DFT results

| Formula | Space group | Functional | Result |
|---|---|---|---|
| CuPN2 | I-42d | PBEsol, with the gap widened to HSE06's | electronic permittivity with the gap widened to HSE06's 5.7; static permittivity with the gap widened to HSE06's 10.1 |
| HfOsSi | Ima2 | r2SCAN | width of the hyperbolic range of photon energy 0.14 eV; chroma C* 4; lightness L* 74.8; redness a* 1; yellowness b* -4; least plasma energy over polarisations 1.60 eV |
| Bi3CaO6 | #148 | r²SCAN+rVV10 | density 8.03 g/cm³; energy above competing phases 97 meV/atom; cohesive energy 4.31 eV/atom; states at Fermi level 0.25 per eV per atom |
| Li4NiFe3P4O16 | #6 | r²SCAN+U | density 3.67 g/cm³; energy above competing phases 1 meV/atom |
| TaLaSi3 | #194 | r2SCAN | volume 19.4 Å³/atom |
| cadmium ferrite (CdFe2O4) | - | r²SCAN+U | free path beyond which half of the heat is carried at 300 K by the Boltzmann equation in r2SCAN+U 78.3 nm; share of the heat-carrying phonons' scattering that is by four-phonon collisions at 300 K by the Boltzmann equation in r2SCAN+U 5.6 % |
| InSiS3 | #148 | optB86b-vdW | exfoliation energy 21.2 meV/Å² |
| Sc2Ba3O6 | #139 | HSE06 | computed band gap 3.43 eV |
| layered lithium chromite | - | Meep, on r²SCAN+U with the gap of HSE06 | wire-grid extinction ratio at 193 nm 9.1 dB; wire-grid transmittance at 193 nm 54 % |
| Pt3Co2 | #139 | r2SCAN | spin polarisation of the current, negative for the minority spin 42 %; lowest plasma frequency of any direction 5.12 eV; highest plasma frequency of any direction 7.23 eV; resistivity times mean free path 7.8 10⁻¹⁶ Ω m²; resistivity times mean free path, along the best axis 6.3 10⁻¹⁶ Ω m²; resistivity times mean free path, along the worst axis 15.0 10⁻¹⁶ Ω m² |
| Fe8TaZr3 | #160 | r2SCAN | shear modulus 91 GPa; Young's modulus 226 GPa |
| HgZn3Se4 | Pmn21 | HSEsol | net magnetic moment 0.00 μB/atom |
| In3GaP4 | P-43m | G0W0@r²SCAN (with r²SCAN's spin-orbit coupling added) | computed least direct gap by G0W0 with spin-orbit coupling 1.65 eV; computed excess of the least direct gap over the band gap by G0W0 with spin-orbit coupling 0.00 eV |
| double perovskite ReMnCa2O6 | - | r²SCAN+U | formation energy -2.59 eV/atom |
| Ag2HgGeSeS3 | Pmn21 | r2SCAN | volume 23.9 Å³/atom |
| ZnMg3S4 | #215 | DD-r²SCANH with spin-orbit coupling | computed band gap 5.06 eV |